tetragonal GaPt6Ta in P4/mmm, No. 123, neutral Pt vacancy (next to 4 Ga and 8 Pt), 32 atoms per supercell
functional: LDA
density of states within about 0.4 eV of the Fermi energy: 0.350 states/eV per atom

tetragonal WNiFe2 in P4/mmm, No. 123
functional: PBEsol
density of states within about 0.4 eV of the Fermi energy: 0.857 states/eV per atom
spin polarization around the Fermi energy: -24.69 %
largest atomic spin magnetic moment: 0.993 Bohr magnetons
magnetocrystalline anisotropy energy (MAE, easy axis positive): 0.089 meV atom⁻¹
uniaxial magnetocrystalline anisotropy constant K_u (positive for easy axis): 1.242 MJ/m³
orbital contribution to the magnetic moment of the most magnetic element: 0.035 Bohr magnetons

monoclinic Cu3Pd2 in C2/m, No. 12
functional: SG4
density of states within about 0.4 eV of the Fermi energy: 0.446 states/eV per atom

ScZr7 in Immm
functional: HSE06
density of states within about 0.4 eV of the Fermi energy: 0.607 states/eV per atom